ScSn2O3F (Cm) by r²SCAN → modulus of rigidity (G) 19 GPa, elastic modulus (E) 46 GPa
Zr2Nb5WFe11 (P-6m2, #187) by r²SCAN → modulus of rigidity (G) 86 GPa, elastic modulus (E) 218 GPa
Ti2RuAl (Fm-3m, #225) by GGA-PBEsol → modulus of rigidity (G) 32 GPa, elastic modulus (E) 91 GPa
NaLiTi2H2F12 (P1, #1) by r²SCAN → modulus of rigidity (G) 13 GPa, elastic modulus (E) 30 GPa
VCo (Pm-3m, #221) by r²SCAN → modulus of rigidity (G) 105 GPa, elastic modulus (E) 270 GPa
BaBi2O5 (Cmcm, #63) by r²SCAN → modulus of rigidity (G) 26 GPa, elastic modulus (E) 73 GPa
MnPtAl2 (P4/mmm) by r²SCAN → modulus of rigidity (G) 74 GPa, elastic modulus (E) 186 GPa
FePd6AlB (P4/n, #85) by r²SCAN → modulus of rigidity (G) 35 GPa, elastic modulus (E) 99 GPa
Cs4Sb2IBr2Cl9 (I-4m2, #119) by r²SCAN → modulus of rigidity (G) 6 GPa, elastic modulus (E) 15 GPa
HfS2 (P6_3/mmc, #194) by r²SCAN+rVV10 → modulus of rigidity (G) 22 GPa, elastic modulus (E) 56 GPa
Na2Hg3Ge2 (R-3m, #166) by r²SCAN → modulus of rigidity (G) 5 GPa, elastic modulus (E) 14 GPa
LaFe2GeC (Cmcm, #63) by r²SCAN → modulus of rigidity (G) 64 GPa, elastic modulus (E) 160 GPa
RbKBa5MgFe4W2O19 (P63mc) by r²SCAN → modulus of rigidity (G) 41 GPa, elastic modulus (E) 110 GPa
Ni12Ga7GeAs4 (P-6m2, #187) by r²SCAN → modulus of rigidity (G) 63 GPa, elastic modulus (E) 164 GPa
CO2-I by r²SCAN+rVV10 → modulus of rigidity (G) 6 GPa, elastic modulus (E) 16 GPa [experiment: Young's modulus = 13.12 GPa (solid, 80 K)]
Cu3O2F2 (P2_1/c, #14) by r²SCAN+U+rVV10 → modulus of rigidity (G) 43 GPa, elastic modulus (E) 114 GPa
CaW2O6 (Pmn2_1, #31) by r²SCAN+U → modulus of rigidity (G) 87 GPa, elastic modulus (E) 221 GPa
SrNi2O4 (P2_1/m, #11) by r²SCAN+U → modulus of rigidity (G) 60 GPa, elastic modulus (E) 158 GPa
Nb8V3N12 (R-3m, #166) by r²SCAN → modulus of rigidity (G) 177 GPa, elastic modulus (E) 440 GPa
Mn4Rh2GaSi (P-4m2, #115) by r²SCAN → modulus of rigidity (G) 73 GPa, elastic modulus (E) 188 GPa
KLi2BaNb2As4 (P-4m2, #115) by r²SCAN → modulus of rigidity (G) 19 GPa, elastic modulus (E) 48 GPa
LaLuMn4Ge4 (P4/mmm, #123) by r²SCAN → modulus of rigidity (G) 50 GPa, elastic modulus (E) 125 GPa
CoPd5Ge3 (Amm2, #38) by r²SCAN → modulus of rigidity (G) 40 GPa, elastic modulus (E) 111 GPa
La6Cr6O17 (C2) by r²SCAN+U → modulus of rigidity (G) 92 GPa, elastic modulus (E) 233 GPa